Calculated properties

Task: estimate the harmonic transition-state theory on RPBE//rev-vdW-DF2 result for SiH3N(C(CH3)(NCH3))(CH3)* → SiH2N(C(CH3)(NCH3))(CH3)* + H* on the Cu(111) surface (remark: it probably has a faster way to split; the reactant is unbound in this method, so this means little).
Answer: log₁₀ of the forward rate constant kf (s⁻¹) at 200 °C 13.0, log₁₀ of the forward rate constant kf (s⁻¹) at 300 °C 13.1 and log₁₀ of the forward rate constant kf (s⁻¹) at 400 °C 13.1

Task: estimate the harmonic transition-state theory on RPBE//rev-vdW-DF2 result for WBr2(a) → WBr(a) + Br(a) on the Si-terminated (112) face of the tetragonal polymorph of WSi2.
Answer: log₁₀ of the forward rate constant kf (s⁻¹) at 200 °C 8.1, log₁₀ of the forward rate constant kf (s⁻¹) at 300 °C 8.8, log₁₀ of the forward rate constant kf (s⁻¹) at 400 °C 9.4 and log10 of the backward rate constant in site⁻¹ s⁻¹ at 300 °C and unit coverages 4.7

Task: estimate the harmonic transition-state theory on optB88-vdW//rev-vdW-DF2 result for CH3* dissociation to CH2* and H* on the Mo(110) surface at a precoverage of 5.3 CH3 nm⁻² (lateral cell area: 1.12 nm²) (remark: the same calculation in rev-vdW-DF2 missed its lab check on clean surfaces' barriers).
Answer: log₁₀ of the forward rate constant kf (s⁻¹) at 200 °C 8.2, log₁₀ of the forward rate constant kf (s⁻¹) at 300 °C 9.1 and log₁₀ of the forward rate constant kf (s⁻¹) at 400 °C 9.7

Task: estimate the harmonic transition-state theory on RPBE//rev-vdW-DF2 result for CHC(CF3)O* → CC(CF3)O* + H* on Ru(0001).
Answer: log₁₀ of the forward rate constant kf (s⁻¹) at 200 °C 8.8, log₁₀ of the forward rate constant kf (s⁻¹) at 300 °C 9.6, log₁₀ of the forward rate constant kf (s⁻¹) at 400 °C 10.2 and log10 of the backward rate constant in site⁻¹ s⁻¹ at 300 °C and unit coverages 7.7

Q: What does harmonic transition-state theory on r2SCAN+rVV10//rev-vdW-DF2 give for the reaction Ti(NH)Cl* + H* → Ti(NH)* + HCl* on N/Ti-terminated TiN(100) (remark: the same calculation in rev-vdW-DF2 missed its lab check on barriers; the saddle is only one stage's, and another may be higher; freeing the products takes more than this barrier; a lower minimum lies just before the saddle; DFT didn't follow the whole path; a reactant or product has no intact minimum)?
A: The log₁₀(k1/s⁻¹), forward step, per site with θ = 1 for each adsorbed reactant, T = 200 °C is -12.8, the log₁₀(k1/s⁻¹), forward step, per site with θ = 1 for each adsorbed reactant, T = 300 °C is -8.1 and the log₁₀(k1/s⁻¹), forward step, per site with θ = 1 for each adsorbed reactant, T = 400 °C is -4.8.

Task: estimate the harmonic transition-state theory on optB88-vdW//rev-vdW-DF2 result for the dissociation of adsorbed Al(N(CH3)2)2Cl into adsorbed Al(N(CH3)2)Cl and N(CH3)2 on Al/Rh-terminated RhAl(110) (remark: the same calculation in rev-vdW-DF2 missed its lab check on barriers).
Answer: log₁₀ of the forward rate constant kf (s⁻¹) at 200 °C 6.1, log₁₀ of the forward rate constant kf (s⁻¹) at 300 °C 7.4, log₁₀ of the forward rate constant kf (s⁻¹) at 400 °C 8.3, log10 of the backward rate constant in site⁻¹ s⁻¹ at 300 °C and unit coverages 8.8 and base-10 logarithm of the reactive sticking coefficient at 300 °C 0.0

Task: estimate the harmonic transition-state theory on r2SCAN+rVV10//rev-vdW-DF2 result for the reaction CH3NCH2* → CH3NCH* + H* on Si-terminated NbSi2(10-12) (remark: the same calculation in rev-vdW-DF2 missed its lab check on barriers).
Answer: log₁₀ of the forward rate constant kf (s⁻¹) at 200 °C 7.8, log₁₀ of the forward rate constant kf (s⁻¹) at 300 °C 8.7, log₁₀ of the forward rate constant kf (s⁻¹) at 400 °C 9.4, log10 of the backward rate constant in site⁻¹ s⁻¹ at 300 °C and unit coverages 6.6 and base-10 logarithm of the reactive sticking coefficient at 300 °C 0.0

Task: estimate the harmonic transition-state theory on optB88-vdW//rev-vdW-DF2 result for the surface reaction Al(CH3)2ClI* + TaI4* ⟶ Ta(CH3)I4* + Al(CH3)ClI* on the Al-terminated Al3Ta(110) slab (remark: the same calculation in rev-vdW-DF2 missed its lab check on barriers; only an estimate, as no saddle converged).
Answer: log₁₀(k1/s⁻¹), forward step, per site with θ = 1 for each adsorbed reactant, T = 200 °C -9.4, log₁₀(k1/s⁻¹), forward step, per site with θ = 1 for each adsorbed reactant, T = 300 °C -5.7, log₁₀(k1/s⁻¹), forward step, per site with θ = 1 for each adsorbed reactant, T = 400 °C -3.1 and log10 of the backward rate constant in site⁻¹ s⁻¹ at 300 °C and unit coverages 1.5

Task: estimate the harmonic transition-state theory on r2SCAN+rVV10//rev-vdW-DF2 result for SiH2F* → SiH2* + F* on Rh(211) (remark: the same calculation in rev-vdW-DF2 missed its lab check on barriers; a bond is so stretched that an adsorbate may be little more than its pieces; only an estimate, as no saddle converged; the slab's lower magnetic state isn't used).
Answer: log₁₀ of the forward rate constant kf (s⁻¹) at 200 °C -0.4, log₁₀ of the forward rate constant kf (s⁻¹) at 300 °C 1.8 and log₁₀ of the forward rate constant kf (s⁻¹) at 400 °C 3.4

Q: What does harmonic transition-state theory on RPBE//rev-vdW-DF2 give for the surface reaction Ir(CH2CHCH2)(CO)3* + O* ⟶ Ir(CH2CHCH2)(CO)2* + CO2* on the Ir(211) slab (remark: a lower path, on which other bonds change too, may exist; the barrier may be far too high, as the path may not begin at the reactant's lowest pose; only an estimate, as no saddle converged)?
A: The log₁₀(k1/s⁻¹), forward step, per site with θ = 1 for each adsorbed reactant, T = 200 °C is -5.8, the log₁₀(k1/s⁻¹), forward step, per site with θ = 1 for each adsorbed reactant, T = 300 °C is -2.6, the log₁₀(k1/s⁻¹), forward step, per site with θ = 1 for each adsorbed reactant, T = 400 °C is -0.3 and the log10 of the backward rate constant in site⁻¹ s⁻¹ at 300 °C and unit coverages is -16.0.

Task: estimate the harmonic transition-state theory on optB88-vdW//rev-vdW-DF2 result for dissociation of adsorbed SiN(CH3)2 into adsorbed N(CH3)2 and an adsorbed Si atom on Ni-terminated δ-Ni2Si(100) (axes b < a < c) (remark: the same calculation in rev-vdW-DF2 missed its lab check on barriers).
Answer: log₁₀ of the forward rate constant kf (s⁻¹) at 200 °C 3.6, log₁₀ of the forward rate constant kf (s⁻¹) at 300 °C 5.1 and log₁₀ of the forward rate constant kf (s⁻¹) at 400 °C 6.1

Task: estimate the harmonic transition-state theory on rev-vdW-DF2 result for *CH3NHCH → *CH3NHC + *H on the Al/Co-terminated CoAl(110) facet (remark: this method missed its lab check on barriers; the saddle is mainly another motion than the bond's breaking).
Answer: log₁₀ of the forward rate constant kf (s⁻¹) at 200 °C 10.2, log₁₀ of the forward rate constant kf (s⁻¹) at 300 °C 10.8, log₁₀ of the forward rate constant kf (s⁻¹) at 400 °C 11.2 and log10 of the backward rate constant in site⁻¹ s⁻¹ at 300 °C and unit coverages -0.4

Q: What does harmonic transition-state theory on rev-vdW-DF2 give for the reaction cyclo[CH2CH2CH2CHCH]* → cyclo[CH2CH2CHCHCH]* + H* on Co/Si-terminated CoSi2(110) (remark: this method missed its lab check on barriers)?
A: The log₁₀ of the forward rate constant kf (s⁻¹) at 200 °C is 5.5, the log₁₀ of the forward rate constant kf (s⁻¹) at 300 °C is 6.8, the log₁₀ of the forward rate constant kf (s⁻¹) at 400 °C is 7.8, the log10 of the backward rate constant in site⁻¹ s⁻¹ at 300 °C and unit coverages is 10.3 and the base-10 logarithm of the reactive sticking coefficient at 300 °C is -0.2.

Task: estimate the harmonic transition-state theory on RPBE//rev-vdW-DF2 result for the reaction OH* → H* + O* on Si-terminated tetragonal MoSi2(112) precovered with 12.1 O per nm² (lateral cell area: 1.24 nm²) (remark: the surface itself rearranges; the layer rearranges into a higher form than its reference, and a lower one may exist; the layer has a lower arrangement that the search missed; the barrier may be too high, as the path starts above the reactants' lowest state; may include a further rebuilding of the surface).
Answer: log₁₀ of the forward rate constant kf (s⁻¹) at 200 °C -7.4, log₁₀ of the forward rate constant kf (s⁻¹) at 300 °C -3.9, log₁₀ of the forward rate constant kf (s⁻¹) at 400 °C -1.4 and log10 of the backward rate constant in site⁻¹ s⁻¹ at 300 °C and unit coverages 2.6

Task: estimate the harmonic transition-state theory on RPBE//rev-vdW-DF2 result for the reaction Hf(NH2)I2* → Hf(HI)(NH)I* on Hf/N-terminated HfN(100) (remark: the program warned about an electronic state).
Answer: log₁₀ of the forward rate constant kf (s⁻¹) at 200 °C -6.2, log₁₀ of the forward rate constant kf (s⁻¹) at 300 °C -2.7, log₁₀ of the forward rate constant kf (s⁻¹) at 400 °C -0.2 and log10(k_rev/s⁻¹) at 300 °C 11.7

Q: What does harmonic transition-state theory on optB88-vdW//rev-vdW-DF2 give for the reaction SiI3CH3* → CH3* + SiI3* on Si-terminated TiSi(210) (axes b < c < a) (remark: the same calculation in rev-vdW-DF2 missed its lab check on barriers; an adsorbate has partly split; only an estimate, as no saddle converged; further bonds break past the saddle)?
A: The log₁₀ of the forward rate constant kf (s⁻¹) at 200 °C is 0.6, the log₁₀ of the forward rate constant kf (s⁻¹) at 300 °C is 2.8, the log₁₀ of the forward rate constant kf (s⁻¹) at 400 °C is 4.4 and the log10 of the backward rate constant in site⁻¹ s⁻¹ at 300 °C and unit coverages is 3.2.

Task: estimate the harmonic transition-state theory on r2SCAN+rVV10//rev-vdW-DF2 result for *CH3CCHCCH2 → *CH2CCHCCH2 + *H on the Al/Ni-terminated NiAl(110) facet (remark: the same calculation in rev-vdW-DF2 missed its lab check on barriers).
Answer: log₁₀ of the forward rate constant kf (s⁻¹) at 200 °C 7.2, log₁₀ of the forward rate constant kf (s⁻¹) at 300 °C 8.2, log₁₀ of the forward rate constant kf (s⁻¹) at 400 °C 8.9 and log10 of the backward rate constant in site⁻¹ s⁻¹ at 300 °C and unit coverages 7.7

Task: estimate the harmonic transition-state theory on r2SCAN+rVV10//rev-vdW-DF2 result for the reaction Al(N(CH3)2)2* + TiF4* → Al(N(CH3)2)2F* + TiF3* on Al-terminated Al3Ti(110) (remark: the same calculation in rev-vdW-DF2 missed its lab check on barriers).
Answer: log₁₀(k1/s⁻¹), forward step, per site with θ = 1 for each adsorbed reactant, T = 200 °C 6.5, log₁₀(k1/s⁻¹), forward step, per site with θ = 1 for each adsorbed reactant, T = 300 °C 7.6 and log₁₀(k1/s⁻¹), forward step, per site with θ = 1 for each adsorbed reactant, T = 400 °C 8.4

Q: What does harmonic transition-state theory on r2SCAN+rVV10//rev-vdW-DF2 give for the reaction SiBr3* → SiBr2* + Br* on Si-terminated C54-TiSi2(111) (remark: the same calculation in rev-vdW-DF2 missed its lab check on barriers)?
A: The log₁₀ of the forward rate constant kf (s⁻¹) at 200 °C is 11.1, the log₁₀ of the forward rate constant kf (s⁻¹) at 300 °C is 11.4, the log₁₀ of the forward rate constant kf (s⁻¹) at 400 °C is 11.5 and the log10 of the backward rate constant in site⁻¹ s⁻¹ at 300 °C and unit coverages is 10.4.

Q: What does harmonic transition-state theory on RPBE//rev-vdW-DF2 give for the reaction HCl* → Cl* + H* on Al/Sc-terminated Al3Sc(111) precovered with 8.6 Cl per nm² (lateral cell area: 1.16 nm²) (remark: the reactant is unbound in this method, so this means little)?
A: The log₁₀ of the forward rate constant kf (s⁻¹) at 200 °C is 5.1, the log₁₀ of the forward rate constant kf (s⁻¹) at 300 °C is 6.2 and the log₁₀ of the forward rate constant kf (s⁻¹) at 400 °C is 6.9.

Q: What does harmonic transition-state theory on RPBE//rev-vdW-DF2 give for the reaction Al(CH3)(Cp)* → Al(CH3)* + (Cp)* on Al-terminated γ-TiAl(110)?
A: The log₁₀ of the forward rate constant kf (s⁻¹) at 200 °C is 10.2, the log₁₀ of the forward rate constant kf (s⁻¹) at 300 °C is 10.7, the log₁₀ of the forward rate constant kf (s⁻¹) at 400 °C is 11.0 and the log10 of the backward rate constant in site⁻¹ s⁻¹ at 300 °C and unit coverages is 6.1.

Q: What does harmonic transition-state theory on RPBE//rev-vdW-DF2 give for the reaction MoO(NH)* → Mo(NH)* + O* on Mo/N-terminated β-Mo2N(001) (remark: the saddle has no imaginary mode on a rigid slab)?
A: The log₁₀ of the forward rate constant kf (s⁻¹) at 200 °C is -11.5, the log₁₀ of the forward rate constant kf (s⁻¹) at 300 °C is -7.2 and the log₁₀ of the forward rate constant kf (s⁻¹) at 400 °C is -4.1.